Calculated properties

ZnTe, Ge dopant on a Zn site (Ge_Zn), neutral charge state, defect density 1×10²⁰ cm⁻³ by r²SCAN + T-matrix and Boltzmann transport (remark: this method missed its lab check) -> avg. phonon-defect scattering rate (ΔM only, f = 0.5 THz) 0.00031 ns⁻¹, avg. phonon-defect scattering rate (ΔM only, f = 1 THz) 0.0092 ns⁻¹, avg. phonon-defect scattering rate (ΔM only, f = 1.5 THz) 0.16 ns⁻¹, avg. phonon-defect scattering rate (ΔM only, f = 2 THz) 0.28 ns⁻¹
ZnO, Cr dopant on a Zn site (Cr_Zn), defect conc. 1E20/cm3, q = +1, 3 unpaired e⁻, excl. free-carrier scattering by r²SCAN + T-matrix and Boltzmann transport (remark: this method missed its lab check on dopants that give free carriers; leaves out scattering by the defect's spin or reorientation; the longest shear waves are probably too slow) -> avg. phonon-defect scattering rate (ΔM only, f = 0.5 THz) 0.00051 ns⁻¹, avg. phonon-defect scattering rate (ΔM only, f = 1 THz) 0.0077 ns⁻¹
beta-Ga2O3 [C2/m], Be dopant on a Ga site (Be_Ga), 1 × 10²⁰ defects per cm³ on tetrahedral gallium sites, each of charge +1, excluding scattering by free electrons and holes by PBEsol (partly with r²SCAN force constants) + T-matrix and Boltzmann transport (remark: the same calculation in r2SCAN missed its lab check on dopants that give free carriers) -> avg. phonon-defect scattering rate (ΔM only, f = 1.5 THz) 0.32 ns⁻¹, avg. phonon-defect scattering rate (ΔM only, f = 2 THz) 1.1 ns⁻¹, avg. phonon-defect scattering rate (ΔM only, f = 3 THz) 5.3 ns⁻¹, avg. phonon-defect scattering rate (ΔM only, f = 4 THz) 20 ns⁻¹, avg. phonon-defect scattering rate (ΔM only, f = 6 THz) 48 ns⁻¹
zinc-blende SiC, Li dopant on a Si site (Li_Si), defect conc. 1E20/cm3, q = -1, 2 unpaired e⁻, excl. free-carrier scattering by r²SCAN + T-matrix and Boltzmann transport (remark: this method missed its lab check on dopants that give free carriers; leaves out scattering by the defect's spin or reorientation; rough, as its electronic state depends on the k-points) -> avg. phonon-defect scattering rate (ΔM only, f = 2 THz) 0.036 ns⁻¹, avg. phonon-defect scattering rate (ΔM only, f = 3 THz) 0.18 ns⁻¹, avg. phonon-defect scattering rate (ΔM only, f = 4 THz) 0.58 ns⁻¹, avg. phonon-defect scattering rate (ΔM only, f = 6 THz) 2.9 ns⁻¹, avg. phonon-defect scattering rate (ΔM only, f = 8 THz) 10 ns⁻¹, avg. phonon-defect scattering rate (ΔM only, f = 12 THz) 72 ns⁻¹
MgO, Re dopant on a Mg site (Re_Mg), defect conc. 1E20/cm3, q = +2, 3 unpaired e⁻, excl. free-carrier scattering by HSE06 (partly with r²SCAN force constants) + T-matrix and Boltzmann transport (remark: the same calculation in r2SCAN missed its lab check on dopants that give free carriers; leaves out scattering by the defect's spin or reorientation) -> avg. phonon-defect scattering rate (ΔM only, f = 2 THz) 10 ns⁻¹, avg. phonon-defect scattering rate (ΔM only, f = 3 THz) 430 ns⁻¹, avg. phonon-defect scattering rate (ΔM only, f = 4 THz) 200 ns⁻¹, avg. phonon-defect scattering rate (ΔM only, f = 6 THz) 47 ns⁻¹, avg. phonon-defect scattering rate (ΔM only, f = 8 THz) 27 ns⁻¹, avg. phonon-defect scattering rate (ΔM only, f = 12 THz) 22 ns⁻¹
zinc-blende Ge0.5Si0.5, Cd dopant on a Si site (Cd_Si), ordered host, 1×10²⁰ defects per cm³ in charge state -2, excluding free-carrier scattering by r²SCAN + T-matrix and Boltzmann transport (remark: this method missed its lab check on dopants that give free carriers; the real, disordered material conducts heat much less well) -> avg. phonon-defect scattering rate (ΔM only, f = 0.5 THz) 0.014 ns⁻¹, avg. phonon-defect scattering rate (ΔM only, f = 1 THz) 0.26 ns⁻¹, avg. phonon-defect scattering rate (ΔM only, f = 1.5 THz) 2.0 ns⁻¹, avg. phonon-defect scattering rate (ΔM only, f = 2 THz) 14 ns⁻¹, avg. phonon-defect scattering rate (ΔM only, f = 3 THz) 49 ns⁻¹, avg. phonon-defect scattering rate (ΔM only, f = 4 THz) 23 ns⁻¹
bixbyite In2O3 [Ia-3], Gd dopant on an In site (Gd_In), In position of site symmetry C2, charge state 0, defect density 1E20/cm³ by r²SCAN + T-matrix and Boltzmann transport (remark: this method missed its lab check) -> avg. phonon-defect scattering rate (ΔM only, f = 0.5 THz) 0.0022 ns⁻¹, avg. phonon-defect scattering rate (ΔM only, f = 1 THz) 0.037 ns⁻¹, avg. phonon-defect scattering rate (ΔM only, f = 1.5 THz) 0.22 ns⁻¹, avg. phonon-defect scattering rate (ΔM only, f = 2 THz) 0.91 ns⁻¹, avg. phonon-defect scattering rate (ΔM only, f = 3 THz) 7.5 ns⁻¹, avg. phonon-defect scattering rate (ΔM only, f = 4 THz) 12 ns⁻¹
ZnInGaO4 [R3m], Fe on Zn's site, ordered model, charge +1, 5 unpaired electrons, no free-carrier scattering, 1e20 defects/cm³ by r²SCAN + T-matrix and Boltzmann transport (remark: this method missed its lab check on dopants that give free carriers; leaves out scattering by the defect's spin or reorientation; the real, disordered material conducts heat much less well) -> avg. phonon-defect scattering rate (ΔM only, f = 1.5 THz) 0.012 ns⁻¹
AlSb, Cl dopant on a Sb site (Cl_Sb), uncharged, Cl shifted off its lattice site, akin to an interstitial next to a vacancy, 1E20 defects per cm³ by r²SCAN + T-matrix and Boltzmann transport (remark: this method missed its lab check) -> avg. phonon-defect scattering rate (ΔM only, f = 0.5 THz) 0.032 ns⁻¹, avg. phonon-defect scattering rate (ΔM only, f = 1 THz) 0.54 ns⁻¹, avg. phonon-defect scattering rate (ΔM only, f = 1.5 THz) 3.5 ns⁻¹, avg. phonon-defect scattering rate (ΔM only, f = 2 THz) 14 ns⁻¹, avg. phonon-defect scattering rate (ΔM only, f = 3 THz) 74 ns⁻¹
zinc-blende AlP, La dopant on an Al site (La_Al), neutral charge state, defect density 1×10²⁰ cm⁻³ by HSE06 (partly with r²SCAN force constants) + T-matrix and Boltzmann transport (remark: the same calculation in r2SCAN missed its lab check; from a small supercell, whose images affect the defect strongly) -> avg. phonon-defect scattering rate (ΔM only, f = 1 THz) 0.76 ns⁻¹, avg. phonon-defect scattering rate (ΔM only, f = 1.5 THz) 6.5 ns⁻¹, avg. phonon-defect scattering rate (ΔM only, f = 2 THz) 58 ns⁻¹, avg. phonon-defect scattering rate (ΔM only, f = 3 THz) 160 ns⁻¹, avg. phonon-defect scattering rate (ΔM only, f = 4 THz) 68 ns⁻¹, avg. phonon-defect scattering rate (ΔM only, f = 6 THz) 59 ns⁻¹
beta-Si3N4 [P6_3/m], K dopant on a Si site (K_Si), q = -3, K relaxed off-site to a vacancy–interstitial-like geometry, no electron–phonon scattering, defect density 1e20 cm⁻³ by r²SCAN + T-matrix and Boltzmann transport (remark: this method missed its lab check on dopants that give free carriers; this method makes the pure crystal's conductivity far too high; rough, as a distortion around the defect is nearly unstable) -> avg. phonon-defect scattering rate (ΔM only, f = 2 THz) 0.020 ns⁻¹, avg. phonon-defect scattering rate (ΔM only, f = 3 THz) 0.15 ns⁻¹, avg. phonon-defect scattering rate (ΔM only, f = 4 THz) 0.38 ns⁻¹, avg. phonon-defect scattering rate (ΔM only, f = 6 THz) 3.1 ns⁻¹, avg. phonon-defect scattering rate (ΔM only, f = 8 THz) 9.4 ns⁻¹, avg. phonon-defect scattering rate (ΔM only, f = 12 THz) 9.5 ns⁻¹
Ge, substitutional Ir impurity (Ir_Ge), defects of charge -1 at 1 × 10²⁰ cm⁻³, no scattering by free electrons or holes by HSE06 (partly with r²SCAN force constants) + T-matrix and Boltzmann transport (remark: the same calculation in r2SCAN missed its lab check on dopants that give free carriers; rough, as its electronic state depends on the k-points; rough, as an atom is too loosely held to be harmonic; the force constants are rough) -> avg. phonon-defect scattering rate (ΔM only, f = 0.5 THz) 0.030 ns⁻¹, avg. phonon-defect scattering rate (ΔM only, f = 1 THz) 0.70 ns⁻¹, avg. phonon-defect scattering rate (ΔM only, f = 1.5 THz) 9.3 ns⁻¹, avg. phonon-defect scattering rate (ΔM only, f = 2 THz) 66 ns⁻¹, avg. phonon-defect scattering rate (ΔM only, f = 3 THz) 23 ns⁻¹, avg. phonon-defect scattering rate (ΔM only, f = 4 THz) 9.9 ns⁻¹